{"formula": "(010) Al3 As1 In1 P3 surface", "sg": "Cm", "case": "t_film = 9.9 Å", "xc": "hybrid DFT (HSE06)", "conduction band minimum below the vacuum level [eV]": 4.3}